An O atom (bonded to H and C) of intact adsorbed HCOOH on bare Cu2O(111) surface (adsorbed at an areal density of 0.81/nm²) was studied in HSE06 ΔSCF on r2SCAN+rVV10 geometries (remark: not checked against measurements; another termination may be more stable; the surface is metastable, as it has a lower form; partly dissociated, with a bond stretched by over 18%; includes a rearrangement of the slab; less sure, as electrons probably drifted into a level that the hole pulls down), where its core-level O 1s binding-energy shift (relative to O bonded to H and C in gaseous HCOOH) equals -2.81 eV.

thermal ALD of HfSi on HfSi(210) with Si termination (lattice axes b < c < a), HfI4 then SiCl4 then H2 (doses: 10 Pa for 2 s then 100 Pa for 10 s then 100 Pa for 10 s, with 5 s purges) was studied in a mean-field microkinetic model on optB88-vdW//rev-vdW-DF2 (worse than guessing on published processes) (remark: this model missed its lab check; some by-products' volatility is assumed; no growth of HfSi; that may be false, as this functional puts deposition too far uphill; not yet steady), where its net Hf growth per cycle (300 °C) equals 0.00 atoms/nm² and its net Si growth per cycle (300 °C) equals 0.0093 atoms/nm².

Within HSE06 on r2SCAN geometries, a Zn atom (bonded to 4 O; 2.17 Å from the defect) at an O vacancy holding two H (charge +2; as one H on metal and a hydroxyl; the missing O was bonded to 4 Zn; nearest metals Zn at 1.9 Å, Zn at 2.0 Å, Zn at 2.2 Å, Zn at 2.4 Å and Zn at 2.7 Å) in indium zinc oxide (amorphous, 1 In per 5 Zn) (remark: such values missed their lab check; a learned potential made the glass; the sign means little, as η is near 1) is found to have a quadrupole coupling C_Q of ⁶⁷Zn of 11.2 MHz.

Within r2SCAN, brittle cleavage along a (111) sheet of Cr solutes occupying Co lattice sites in cobalt disilicide (CoSi2) (Fm-3m) (fluorite-type structure, 2.05 Cr per nm² (1 per 4 primitive surface cells), charge-neutral cell, cleaved between atomic planes 1.53 Å apart, Si-terminated on both sides) is found to have a traction (at a rigid opening of 0.25 Å) of 26.4 GPa, a traction (at a rigid opening of 0.45 Å) of 29.7 GPa, a traction (at a rigid opening of 0.65 Å) of 26.9 GPa, a traction (at a rigid opening of 0.9 Å) of 20.9 GPa, a traction (at a rigid opening of 1.4 Å) of 8.61 GPa and a traction (at a rigid opening of 2.2 Å) of 1.97 GPa.

The reaction Si-CH3 + HBr → Si-Br + CH4 of one molecule with one Si-CH3 bond in organosilicate glass (SiCOH) with one methyl group to three Si (modelled as Si30C10O55H30) (at one 1.83 Å bond picked for a low transition state, with the attacked Si bonded to 3 O and 1 C, and the leaving C to 3 H and 1 Si at angles of 110°, 110° and 112° to the bond, with the molecule beside it, before it reacts) was studied in r2SCAN+rVV10 (remark: the glass is a bond-switching model), where its distance from the attacked Si to the leaving C equals 1.83 Å, its distance from the attacked Si to the molecule's Br equals 4.18 Å, its distance from the molecule's Br to the transferred H equals 1.43 Å and its distance from the leaving C to the transferred H equals 2.85 Å.

A freestanding 0.74 nm thick membrane with (111) surface orientation, made of trimolybdenum silicide (Mo3Si) (Pm-3n) (11 atomic layers thick, Si-terminated top and bottom, current in the [10-1] direction at 300 K) was studied in r2SCAN (remark: not checked against measurements), where its ballistic conductance per width equals 3.22 G₀/nm, its ballistic conductance per cross-sectional area equals 0.337 ×10¹⁵ S/m², its ratio to the bulk's ballistic conductance per area equals 0.431 and its ratio to the bulk's conductivity (at the same constant relaxation time) equals 0.116.

Within BEEF-vdW on rev-vdW-DF2 geometries, an ordered monolayer of the alcohol C8H18O (R-OH → RO* + H*, R = octyl, H* on a surface anion) on bare GaN(10-10) (2.43 molecules per nm², 2 per cell) (remark: this kind of calculation missed its lab check; such changes were mostly too negative) is found to have a change in work function on coating (the step in the vacuum level, with no band bending) of -0.20 eV.

Within ωB97X-D3(BJ), the transition state of the gas-phase reaction CoCp(CO)2 + Si(OCH3)(OSiH3)3 → Co(CH3O)(CO)2 + Si(OSiH3)3(cyclo[CHCHCHCHCH]) (singlet path, step 2 of 2; second reactant: a molecular model of a methoxy group; surface modeled: silica) is found to have a magnitude of the imaginary frequency of 63 cm-1 and a total Hirshfeld charge on the first reactant's atoms of 0.24 e.

Within r2SCAN, diffusion of the interstitial O along the Σ9 (221)[1-10] symmetric tilt grain boundary in CsCl-type RuAl (remark: not checked against measurements) is found to have a migration barrier (along [1-10]) of 1.90 eV, a migration barrier (along [11-4]) of 2.43 eV, a migration barrier in the easiest direction minus the bulk's of 0.30 eV and a migration barrier in the easiest direction minus the bulk's, plus the segregation energy of -0.99 eV.

Helium at an interstitial site (He_i) in hcp titanium (in the lowest-energy configuration along its migration path) was studied in PBEsol (remark: a rival form or path lies close; this method missed its lab check), where its lowest principal value of the elastic dipole (positive if it expands the crystal) equals 4.5 eV, its middle principal value of the elastic dipole (positive if it expands the crystal) equals 4.5 eV and its highest principal value of the elastic dipole (positive if it expands the crystal) equals 6.0 eV.

the elementary step Mo(CO)6* → Mo(CO)5* + CO* on the Si-terminated tetragonal MoSi2(112) slab bearing 19.4 Mo per nm² (slab area 1.65 × 10⁻¹⁴ cm² per cell) was studied in r2SCAN+rVV10//rev-vdW-DF2 (remark: the same calculation in rev-vdW-DF2 missed its lab check on clean surfaces' barriers; only an estimate, as no saddle converged; the top lies below the separated reactants or products), where its energy of the transition state relative to the gas-phase reactant equals -6.02 eV.

The reaction Si-N + CH3OH → Si-OCH3 + H-N of one molecule with one Si-N bond in amorphous SiOCN with 11 at.% H (Si40O40N18C10H14 model) (one typical 1.72 Å Si–N bond, bonded neighbours: 2 O and 2 N for the target Si, 3 Si for the outgoing N, whose back-bonds lie at 122° and 127° to the bond) was studied in r2SCAN+rVV10 (remark: barely checked against measurements; the glass is a bond-switching model; other bonds change too; probably about 0.2 eV too low, to judge by coupled cluster on molecules; the attacked bond doesn't fully break), where its transition-state energy (relative to the free gas and the empty glass) equals 2.39 eV and its activation barrier (from the molecule's lowest state beside the bond) equals 2.63 eV.

the aqueous conversion of [WO2(C3H3O4)2(OH)]⁻ (distorted octahedral, singlet, ligand bound by 3 carboxyl O, protonated at carboxyl O ×2) to [WO(C3H2O4)(C3H3O4)(OH)2]⁻ (octahedral, singlet, ligand bound by 3 carboxyl O, protonated at carboxyl O) (balanced by liquid water; ligand, in any protonation state: malonate) was studied in LC-ωPBE-D3(BJ)/SMD//B3LYP-D4 with no outer waters (remark: not checked against measurements), where its standard Gibbs energy change at 25 °C equals -6.2 kJ/mol.

Within ωB97M-V/SMD//B3LYP-D4, the second transition state in the aqueous oxidation of the Si-Si bond of SiHF2-SiH3 (a cluster model of silicon) by H2O2 with NH3 (3 further explicit waters, etchant at 1 mol/L, its parts already together, multistep oxidation; at this point: Si-O forms, Si-Si breaks, O-O breaks and H transfer) is found to have a Si-Si Wiberg bond order (bond to the leaving group) of 0.68, an intrinsic atomic orbital charge on the central Si of 1.43 e and an intrinsic atomic orbital charge on the leaving Si of 0.29 e.

Within CCSD(T)//ωB97X-D3(BJ), the gas-phase ligand exchange MoO2Cl2 + GeH4 → MoH(O)2Cl + GeH3Cl (remark: not checked against measurements; its basis overbinds saddles with such heavy atoms, so the barrier is probably too low) is found to have an activation enthalpy at 298 K (from separated reactants, singlet path) of 119.2 kJ/mol.

Within TASK, interstitial H near the interface of SiO2 on Si(111) (0.8 Å into the Si from interface 1, bonded to 2 Si at charge +1, bonded to 1 Si at charge -1) (remark: one site in one model; its depth differs with its charge; the same calculation in HSE06 missed its lab check) is found to have a transition level above valence band of Si (+1/-1) of 0.79 eV.

Within PBE0-D3(BJ)/SMD//B3LYP-D4, the aqueous cleavage of the Ge-O bond of Ge(OH)3-OGe(OH)3 (a cluster model of GeO2) by H3PO4 (1 further explicit water, etchant at 1 mol/L, associative path) (remark: this method missed its lab check) is found to have a Gibbs energy of the reactant complex relative to the separated reactants (25 °C) of -15.9 kJ/mol, a Gibbs energy of the first transition state relative to the separated reactants (Ge-O forms and H transfer, 25 °C) of 12.5 kJ/mol, a Gibbs energy of the first intermediate relative to the separated reactants (adduct, 25 °C) of 12.0 kJ/mol, a Gibbs energy of the second intermediate relative to the separated reactants (adduct, 25 °C) of 8.2 kJ/mol, a Gibbs energy of the third transition state relative to the separated reactants (2 H transfers, 25 °C) of 30.4 kJ/mol and a Gibbs energy of the third intermediate relative to the separated reactants (adduct, 25 °C) of 22.0 kJ/mol.

A substitutional tantalum impurity at the gallium site (Ta_Ga) in zinc-blende gallium antimonide (F-43m) (charge state 0, 2 unpaired spins) was studied in PBEsol (remark: the host's gap nearly or wholly closes in this functional; sensitive to a small gap between the defect's levels), where its on-site force constant of Ta (in any direction) equals 13.2 eV/Å².

gaseous HfOCl (name: chlorooxohafnium) was studied in binary-encounter-Bethe (BEB) theory on G0W0 levels//ωB97X-D3(BJ) (remark: not checked against measurements), where its peak total electron-impact ionization cross section equals 10.1 Å² and its electron energy at the peak of the ionization cross section equals 70 eV.

Within PBEsol ΔSCF on HSE06 geometries, a Si atom (bonded to 3 N at 1.76 to 1.83 Å and 1 Si at 2.58 Å; 1.3 Å from the defect's centre; 3.3 Å into the amorphous Si3N4 from the interface at the N face (000-1) of Al0.25Ga0.75N) at an N vacancy (charge +1; 4.0 Å into the amorphous Si3N4 from the interface at the N face (000-1) of Al0.25Ga0.75N) in a stack of Si3N4 on the polar faces of Al0.25Ga0.75N (remark: atoms' shifts narrowly missed their lab check; one small model of the interface; the frozen core made Si's shifts 12% too large in test molecules) is found to have a core-level Si 2p binding-energy shift (relative to the mean line inside the amorphous Si3N4 without the defect) of -0.38 eV, an initial-state part of the Si 2p shift (relative to the mean line inside the amorphous Si3N4 without the defect) of 0.08 eV and a final-state (screening) part of the Si 2p shift (relative to the mean line inside the amorphous Si3N4 without the defect) of -0.46 eV.

Within harmonic transition-state theory on rev-vdW-DF2, the reaction HCOOH* → COOH* + H* on Ir(111) precovered with 1.9 (Cp) per nm² (1.61 nm² cell) (remark: this method missed its lab check on clean surfaces' barriers; the layer has a lower arrangement that the search missed) is found to have a log10 of the forward rate constant in s⁻¹ (200 °C) of 8.4, a log10 of the forward rate constant in s⁻¹ (300 °C) of 9.2, a log10 of the forward rate constant in s⁻¹ (400 °C) of 9.7 and a log10 of the backward rate constant in s⁻¹ (300 °C, per site at unit coverages) of 1.9.

hafnium carbide (HfC) (Fm-3m) (tensile loading in the [100] direction, uniaxial stress state) was studied in RPBE (remark: the same calculation in r2SCAN missed its lab check; in r2SCAN an instability sets in before the peak), where its ideal tensile strength (first peak of the true stress) equals 30.1 GPa.

A magnesium–fluorine defect pair (Mg_Si–F_i) in α-quartz silica (most stable configuration of each charge state) was studied in HSE06 (remark: not checked against measurements), where its relaxation volume (charge -2, Fermi level at the valence band top) equals 23.1 Å³ and its relaxation volume (charge -2, Fermi level at the conduction band bottom) equals -10.5 Å³.

Within r2SCAN, Cl at a vacancy trap on the Si sublattice of titanium disilicide (TiSi2) (Cmcm) (minimum-energy Si position, Cl coordination: 4 Ti + 8 Si) (remark: not checked against measurements; includes the vacancy's move to another kind of site) is found to have a binding energy of interstitial Cl to the vacancy (positive if they attract, without zero-point energy) of 4.42 eV and a binding energy of interstitial Cl to the vacancy (positive if they attract, with zero-point energy) of 4.46 eV.